Computed values

Os on Si's site in 4H-SiC [P63mc] (4H polytype, charge +1, spin 1/2, on the quasi-cubic site of Si, about Cs symmetry, nucleus: Si with 4 C at 1.87 to 1.91 Å, 3.09 Å from the atom with the most spin, mean of 2 alike) was studied in DD-PBE0 on HSE06 geometries (remark: the isotropic part lacks core polarization), where its isotropic ²⁹Si hyperfine coupling a equals -34.9 MHz and its axial ²⁹Si hyperfine coupling b (A∥ = a + 2b) equals -3.99 MHz. The antimony-selenium pair (SbSi–SeSi) in Si (charge 0, spin 1/2, about C3v symmetry, nucleus: Si with 3 Si at 2.33 to 2.34 Å and 1 Se at 2.42 Å, with the most spin, mean of 3 alike) was studied in PBEsol on HSE06 geometries (remark: probably depends on the cell's size; the isotropic part lacks core polarization), where its isotropic ²⁹Si hyperfine coupling a equals -13.1 MHz and its axial ²⁹Si hyperfine coupling b (A∥ = a + 2b) equals -8.53 MHz.